Computed values

- triclinic rubidium tribromide (RbBr<sub>3</sub>) (space group P-1, No. 2): r²SCAN frequency of the lowest Γ-point optical mode (negative values denote imaginary frequencies) 20.55 cm^-1
- orthorhombic Hf<sub>2</sub>PtPd (space group Cmmm, No. 65): PBEsol (remark: doubtful: it relaxed to a cell whose proportions differ from the given one's by over 8%) frequency of the lowest Γ-point optical mode (negative values denote imaginary frequencies) -40.09 cm^-1
- orthorhombic Hf<sub>2</sub>VN<sub>3</sub> (space group Immm, No. 71): HSE06 frequency of the lowest Γ-point optical mode (negative values denote imaginary frequencies) 142.4 cm^-1
- tetragonal calcium metatantalate (CaTa<sub>2</sub>O<sub>6</sub>) (space group P4/mmm, No. 123), cell parameters taken from SrTa<sub>2</sub>O<sub>6</sub>: r²SCAN frequency of the lowest Γ-point optical mode (negative values denote imaginary frequencies) -58.28 cm^-1, mean high-frequency relative permittivity 4.702, static refractive index n(0) averaged over directions 2.168
- rhombohedral K<sub>3</sub>Cu<sub>3</sub>P<sub>2</sub> (space group R-3m, No. 166), at 1 GPa: r²SCAN frequency of the lowest Γ-point optical mode (negative values denote imaginary frequencies) 86.88 cm^-1
- tetragonal TiNiPt<sub>5</sub> (space group P4/mmm, No. 123): r²SCAN (remark: doubtful) frequency of the lowest Γ-point optical mode (negative values denote imaginary frequencies) -152.7 cm^-1
- monoclinic Ni<sub>4</sub>HgSb (space group C2/m, No. 12): PBEsol frequency of the lowest Γ-point optical mode (negative values denote imaginary frequencies) -58.81 cm^-1
- Zr3Se2 (space group I4/mmm): BEEF-vdW frequency of the lowest Γ-point optical mode (negative values denote imaginary frequencies) 75.89 cm^-1